First-principles data

Mo [Im3̄m], interstitial He atom (Heᵢ), at 1 bar He, assuming no compound formation / RPBE on rescaled r2SCAN geometries (remark: not checked against measurements) / log10 of the helium solubility (atoms per host atom) at 100 °C: -80.0 / log10 of the helium solubility (atoms per host atom) at 400 °C: -46.7 / log10 of the helium solubility (atoms per host atom) at 800 °C: -31.3
Cu [Fm3̄m], interstitial He atom (Heᵢ), at 1 bar He, assuming no compound formation / r2SCAN+rVV10 on rescaled r2SCAN geometries (remark: not checked against measurements) / log10 of the helium solubility (atoms per host atom) at 100 °C: -63.8 / log10 of the helium solubility (atoms per host atom) at 400 °C: -37.9 / log10 of the helium solubility (atoms per host atom) at 800 °C: -25.8